1. bare bixbyite In₂O₃(111) surface, reaction InCl3(THF)* + THF(g) → InCl3(THF)2* at a top In atom (originally bonded to 5 O), A = 1.78 nm² per surface cell: RPBE//r2SCAN+rVV10 (remark: not checked against measurements; a state may be metastable) ΔE_rxn for the ligand-uptake step 0.76 eV
2. WOCl₄ on clean NiSi(010) (Pnma setting, b the shortest axis), associative (non-dissociative) adsorption at 0.89 nm⁻²: r2SCAN+rVV10 (remark: the thin slab distorts; the surface is metastable, as it has a lower form; at best metastable, as a reacted form is lower in r2SCAN+rVV10) shortest W-Ni bond length between adsorbate and surface 2.71 Å, shortest W-Si bond length between adsorbate and surface 2.52 Å, shortest Cl-Si bond length between adsorbate and surface 2.22 Å, shortest Cl-Ni bond length between adsorbate and surface 2.25 Å, shortest O-Si bond length between adsorbate and surface 1.68 Å, largest W-Cl bond length change upon adsorption 0.320 Å
3. Ni(cyclo[CCHCHCHCH])(NO) adsorbed on Si-terminated NiSi2(111): rev-vdW-DF2 minimum adsorbate–surface Ni–Si distance 2.31 Å, shortest bond from adsorbate Ni to surface Ni 2.49 Å, minimum adsorbate–surface C–Si distance 1.87 Å, minimum adsorbate–surface N–Si distance 1.80 Å, minimum adsorbate–surface O–Si distance 1.75 Å, largest Ni-C bond length inside the adsorbate 2.23 Å
4. isolated neutral K–Zr diatomic system, zero of energy at infinitely separated atoms, lowest electronic state obtained: scalar-relativistic PBE0 (remark: not checked against measurements) E_int at R = 0.25 Å 8203.3 eV, E_int at R = 0.3 Å 5400.3 eV, E_int at R = 0.35 Å 3768.8 eV, E_int at R = 0.4 Å 2633.2 eV, E_int at R = 0.45 Å 1871.5 eV, E_int at R = 0.5 Å 1373.9 eV
5. P21/c phase of Hf₀.₅Zr₀.₅O₂, in-plane cell vectors of the polar phase's (001) plane scaled by -2% biaxial strain, own orientation of lowest energy, one special quasi-random Hf₁₆Zr₁₆O₆₄ cell: r2SCAN+rVV10 effective coordination of Hf atoms 6.7, average bond length of Hf 2.110 Å, effective coordination of Zr atoms 6.7, average bond length of Zr 2.121 Å, effective coordination of O atoms 3.4, average bond length of O 2.115 Å
6. oxidative addition reaction CuCl + N₂H₄ → Cu(NH₂)₂Cl in the gas phase: ωB97X-D3(BJ) (remark: spin-contaminated) entropy of the singlet transition state relative to the separated reactants at 298 K and 1 bar -148.9 J/(mol K), ZPVE term in the enthalpy barrier for the singlet channel with respect to infinitely separated reactants -5.7 kJ mol⁻¹
7. (101) surface of α-cristobalite SiO₂ with a single-silanol density of 4.9 nm⁻², C atom (in a molecule with no bond to the surface; bonded to 2 H and 2 C) of intact adsorbed EtCOOH, adsorbed at a surface density of 0.61 × 10¹⁴ per cm²: PBEsol ΔSCF on r2SCAN+rVV10 geometries (remark: not checked against measurements) core-level C 1s binding-energy shift (relative to C bonded to 2 H and 2 C in gaseous EtCOOH) -0.36 eV
8. elementary step Ta(CH₃)₂Cl(ad) → Ta(CH₃)Cl(ad) + CH₃(ad) on ε-TaN(101̄1) terminated by N atoms: rev-vdW-DF2 (remark: this method puts whole depositions too far uphill) energy change of the surface reaction, each species adsorbed on its own -0.34 eV
9. a-SiO₂ of ordinary density, built by bond switching, containing one interstitial Mg atom, q = 0, ensemble mean over amorphous models, lowest-energy site in each: r2SCAN (remark: the glass is a bond-switching model) atoms-in-molecules (AIM) charge on Mg 1.77 e, net spin magnetization 0 μB
10. c-elemental silicon, Hᵢ-V_Si, N↑ − N↓ equivalent to 0 μB at q = +1 and 1 μB at q = 0: r2SCAN (remark: the carrier changes its orbital on the way; such barriers missed their lab check, and real ones can be far lower) Marcus barrier for electron capture in charge state +1 0.73 eV, classical activation energy for hole capture at charge 0, from the CC diagram 0.02 eV, Marcus barrier for hole capture in charge state 0 0.01 eV
11. YRh3Si2 (space group Imma), r2SCAN structure, axes c < a < b: r2SCAN with spin–orbit coupling + Boltzmann transport with a constant mean free path (remark: the same calculation in r2SCAN missed its lab check; a component's sign depends on the scattering that is assumed; so anisotropic that a polycrystal's value can lie far from the mean) ordinary Hall coefficient R0 at 295 K in a weak field parallel to a (negative for electron-like carriers) -3.32 ×10⁻¹⁰ m³/C, weak-field ordinary Hall coefficient at 295 K with the magnetic field along the b axis 24.8 ×10⁻¹⁰ m³/C, RH (ordinary, B → 0, B ∥ c, T = 295 K, negative if electron-like) 29.1 ×10⁻¹⁰ m³/C, low-field ordinary Hall constant at 295 K, averaged over field directions (positive if hole-like) 16.9 ×10⁻¹⁰ m³/C
12. the reactant complex of the gas-phase reaction Si(OCH3)3(CH2CH2CH3) + HOSiH2OSiH2OH → Si(OCH3)2(CH2CH2CH3)(OSiH2OSiH2OH) + CH3OH, singlet; second reactant: a molecular model of a pair of neighbouring silanols; surface modeled: silica: PBE0-D3(BJ)//ωB97X-D3(BJ) (remark: not checked against measurements) enthalpy change from the free reactants at 298 K -61.3 kJ mol⁻¹